First-principles data

a free-standing (011) film of 8 cation layers cut from polar orthorhombic (Pca21) ZrO2, polar axis c, with 2 H2O taken up on each face and 1 × (H⁺ taken off on the positive face and H⁺ added on the negative face) per 38 Å² cell by one-shot HSE06 on r2SCAN+rVV10 orbitals and geometries (remark: not checked against measurements; sensitive to the arrangement of H; the k-mesh can miss a band edge) => ionisation energy (polarization's positive face) 7.90 eV, ionisation energy (polarization's negative face) 6.77 eV, electron affinity (polarization's positive face) 2.37 eV, electron affinity (polarization's negative face) 1.23 eV, theoretical band gap (counting any surface states) 5.5 eV
diamond cubic silicon, point defect Ir(Si), charge +1, no free-carrier scattering, 1e20 defects/cm³ by r2SCAN + T-matrix and Boltzmann transport (remark: this method missed its lab check on dopants that give free carriers) => mean phonon-defect scattering rate from the force-constant change alone (1 THz) 0.031 ns⁻¹, mean phonon-defect scattering rate from the force-constant change alone (1.5 THz) 0.15 ns⁻¹, mean phonon-defect scattering rate from the force-constant change alone (2 THz) 0.44 ns⁻¹, mean phonon-defect scattering rate from the force-constant change alone (3 THz) 2.7 ns⁻¹, mean phonon-defect scattering rate from the force-constant change alone (4 THz) 18 ns⁻¹, mean phonon-defect scattering rate from the force-constant change alone (6 THz) 53 ns⁻¹
TiN(111) with θ(O) = 1 at the next N sites and θ(H) = 1/3 on top of the O, reaction O-H* + MoOF4 → O-MoOF3* + HF, 0.93 nm² cell, gas at 10 Pa by transition-state theory on optB88-vdW//r2SCAN+rVV10 (remark: r2SCAN+rVV10 missed its lab check on sticking probabilities; crowded by its periodic images; the adsorbed molecule is an ion; with estimated vibrations) => log10 of the net rate per site in s⁻¹, ignoring competing reactions (150 °C) 4.3, log10 of the net rate per site in s⁻¹, ignoring competing reactions (250 °C) 4.2, log10 of the net rate per site in s⁻¹, ignoring competing reactions (350 °C) 4.2, log10 of the net rate per site in s⁻¹, ignoring competing reactions (450 °C) 4.2
gas-phase dissociative ionization e⁻ + Ta(NEt)Cl3 → TaCl3⁺ + NEt + 2 e⁻ by r2SCAN-D4//ωB97X-D3(BJ) (remark: not checked against measurements) => thermochemical threshold energy at 0 K 13.52 eV
gaseous InMe2(nBu), name: butyldimethylindium by ωB97X-D3(BJ) => shortest In-C distance (center to ligand) 2.153 Å, longest In-C distance (center to ligand) 2.160 Å, smallest C-In-C angle 118 degrees, largest C-In-C angle 123 degrees
4H-SiC(0001), with one OH on each top Si atom, reaction O-H* + Ru(tmm)(CO)3 → O-Ru(CO)3(tmm·H)* (Ru(tmm)(CO)3 = tricarbonyl(trimethylenemethane)ruthenium), 0.98 nm² cell by r2SCAN+rVV10 (remark: this method missed its lab check on barriers; on the hexagonally stacked one of this polytype's two terraces) => activation barrier (from the adsorbed state) 1.95 eV, transition-state energy (relative to the separated reactants) 1.46 eV
the gas-phase reaction Ti(SiH3)Cl3 → TiCl3 + SiH3 by a collision-limit estimate on ωB97M(2)//PBE0-D3(BJ) (remark: not checked against measurements) => log10 of an upper bound on the high-pressure rate constant in s⁻¹ (200 °C) -0.8, log10 of an upper bound on the high-pressure rate constant in s⁻¹ (300 °C) 2.5, log10 of an upper bound on the high-pressure rate constant in s⁻¹ (400 °C) 4.8
H interstitial in amorphous In-Ga-Zn-O (In:Ga:Zn = 3:1:2), 168-atom sample no. 6 by HSE06 + transition-state theory with r2SCAN prefactors (remark: a learned potential made the glass; the activation energy is too high, to judge by measurements; the highest saddle's energy is only estimated; corrected for the glass's own relaxation) => log10 of the defect's diffusivity in cm²/s (charge +1, at 100 °C) -16.4, log10 of the defect's diffusivity in cm²/s (charge +1, at 200 °C) -13.4, log10 of the defect's diffusivity in cm²/s (charge +1, at 300 °C) -11.5, log10 of the defect's diffusivity in cm²/s (charge +1, at 400 °C) -10.1
Pt (platinum) (space group Fm-3m, #225), Hf replacing Pt at the coherent twin interface with (111) twin plane by DFT (r2SCAN) (remark: this method missed its lab check) => change in the fault energy per 1% of sites (estimated for a dilute random solution) -5.6 mJ/m²
amorphous Al2O3 with 7.2 OH per nm², MoO2Cl2 adsorbed on a full inhibitor layer of ethanethiol (bound by EtSH + OH* → C2H5S* + H2O; 4.5 per nm²), less one molecule per cell,, 1.11 nm² cell by r2SCAN+rVV10 (remark: not checked against measurements; one patch of a glass that a learned potential made; the slab has a lower form) => molecular adsorption energy (negative if bound) -1.18 eV
sulfur at a Σ13 (431)[-111] symmetrical tilt grain boundary in body-centered cubic molybdenum, interstitial, 3.95 solute atoms per nm² by r2SCAN + Landauer transport (remark: this method missed its lab check on pure metals' clean boundaries; may not be converged) => specific resistance added to the clean boundary's 0.163 fΩ m², specific resistance 0.974 fΩ m², mean electron reflection probability 53.5 %, Landauer conductance per area 0.5496 ×10¹⁵ S/m²
[MoOF(OH)₄]2- (solvent: water), distorted octahedral, doublet by B3LYP-D4/C-PCM with no outer waters => bond length from Mo to F 2.118 Å, bond length from Mo to oxo 1.713 Å, shortest bond length from Mo to hydroxide 2.006 Å, longest bond length from Mo to hydroxide 2.060 Å